Simulation summary

At the LAK on r2SCAN geometries level, a Ga atom (neighbours O at 1.84, 1.84, 1.90 and 1.92 Å; nearest metal Zn at 3.02 Å; 4.48 Å from the defect) at an O vacancy (charge +1; the missing O was bonded to 1 In and 3 Zn; nearest metals In at 1.9 Å, Zn at 2.3 Å, Zn at 2.3 Å, Zn at 2.5 Å and Ga at 3.8 Å) in low-density amorphous InGaZnO4 (5.24 g/cm³) (remark: not checked against measurements; a learned potential made the glass; the isotropic part lacks core polarization; this form is never the stable one in HSE06) shows a ⁶⁹Ga Fermi-contact hyperfine constant of 112 MHz, a principal value of A(⁶⁹Ga) with the smallest magnitude of 108 MHz, an intermediate-magnitude principal value of the ⁶⁹Ga hyperfine tensor of 108 MHz and a ⁶⁹Ga hyperfine tensor eigenvalue of greatest magnitude of 119 MHz. According to r2SCAN, a Ga atom (neighbours O at 1.82, 1.92, 1.94 and 1.95 Å; H at 1.77 Å; nearest metal Ga at 3.10 Å; 1.77 Å from the defect) at interstitial H (charge 0; as H on metal; nearest metals Ga at 1.8 Å, Ga at 2.3 Å, Ga at 2.7 Å, Ga at 3.0 Å and Ga at 3.0 Å) in a-Ga2O3 (remark: a learned potential made the glass; this method's Ga and In couplings were 30 to 70% too small in two measured radicals; the isotropic part lacks core polarization; this form is never the stable one in HSE06) has a ⁶⁹Ga Fermi-contact hyperfine constant of -93.0 MHz, a principal value of A(⁶⁹Ga) with the smallest magnitude of -67.0 MHz, an intermediate-magnitude principal value of the ⁶⁹Ga hyperfine tensor of -105 MHz and a ⁶⁹Ga hyperfine tensor eigenvalue of greatest magnitude of -108 MHz. According to LAK on r2SCAN geometries, a Ga atom (neighbours O at 1.84, 1.87 and 1.92 Å; nearest metal Ga at 2.98 Å; 1.61 Å from the defect) with the most spin in its sphere at an O vacancy (charge +1; the missing O was bonded to 2 Ga and 1 Zn; nearest metals Ga at 1.6 Å, Zn at 2.0 Å, Ga at 2.5 Å, Ga at 2.8 Å and Ga at 3.2 Å) in amorphous Ga-Zn oxide (Ga:Zn = 5:1) (remark: not checked against measurements; a learned potential made the glass; the isotropic part lacks core polarization; this form is never the stable one in HSE06) has a ⁶⁹Ga Fermi-contact hyperfine constant of 3075 MHz, a principal value of A(⁶⁹Ga) with the smallest magnitude of 2992 MHz, an intermediate-magnitude principal value of the ⁶⁹Ga hyperfine tensor of 2994 MHz and a ⁶⁹Ga hyperfine tensor eigenvalue of greatest magnitude of 3241 MHz.